Computed values

formula  space group  theory  result
ZrMn12  C2, monoclinic  r²SCAN  average QTAIM charge of Zr 1.44 e; average QTAIM charge of Mn -0.12 e
BaAmO3  C2/c, monoclinic  r²SCAN  average QTAIM charge of Ba 1.57 e; average QTAIM charge of Am 2.27 e; average QTAIM charge of O -1.28 e
CuMnPtO6  C2/c, monoclinic  r²SCAN+U  average QTAIM charge of Cu 1.37 e; average QTAIM charge of Mn 2.02 e; average QTAIM charge of Pt 1.87 e; average QTAIM charge of O -0.88 e
CaLa2YSb4  P2/m, monoclinic  r²SCAN+rVV10  average QTAIM charge of Ca 1.40 e; average QTAIM charge of La 1.58 e; average QTAIM charge of Y 1.75 e; average QTAIM charge of Sb -1.58 e
Hf4CuZn3  P4/mmm  r²SCAN  average QTAIM charge of Hf 1.13 e; average QTAIM charge of Cu -1.25 e; average QTAIM charge of Zn -1.09 e
Sr2P7Cl  C2/c  r²SCAN+rVV10  average QTAIM charge of Sr 1.55 e; average QTAIM charge of P -0.32 e; average QTAIM charge of Cl -0.84 e
PbLu2S4  Pnma  r²SCAN  average QTAIM charge of Pb 1.16 e; average QTAIM charge of Lu 2.00 e; average QTAIM charge of S -1.29 e
NpH2Br6  Pnnm, orthorhombic  r²SCAN+rVV10  average QTAIM charge of Np 2.12 e; average QTAIM charge of H 0.29 e; average QTAIM charge of Br -0.45 e